Computed values

r2SCAN predicts that Mg5AgIn2 [Imm2] has a states at the Fermi level per eV per atom of its element (Ag 4d) of 0.035, a states at the Fermi level per eV per atom of its element (In 5s) of 0.071 and a states at the Fermi level per eV per atom of its element (In 5p) of 0.38.
r²SCAN+rVV10 gives Tl<sub>2</sub>GeIBr<sub>3</sub> [No. 107] a mean electron effective mass of 0.24 m_e.